According to DD-r2SCAN, a Va_Si-Al_Si pair in 4H-carborundum (P6₃mc) (on the hexagonal site of Si and the quasi-cubic site of Si, net spin 3 μB at charge -2 and 2 μB at charge -3) (remark: the spin is unsure; the pair isn't bound at some charges; such values missed their lab check) has a vertical emission energy for radiative electron capture at charge state -2 of 0.25 eV, a vertical photoionisation energy for electron release from charge state -3 of 0.98 eV, a photon energy of vertical emission on hole capture at charge -3, if radiative of 2.52 eV and an E_opt (vertical), hole photoionization to the valence band from charge -2 of 3.26 eV.

At the HISS level, a Wᵢ center in monoclinic hafnium(IV) oxide (net spin 1 μB at charge +1 and 0 μB at charge 0) (remark: the spin is unsure; the host also self-traps holes; such values missed their lab check) shows a photon energy of vertical emission on hole capture at charge 0, if radiative of 4.33 eV and an E_opt (vertical), hole photoionization to the valence band from charge +1 of 6.11 eV.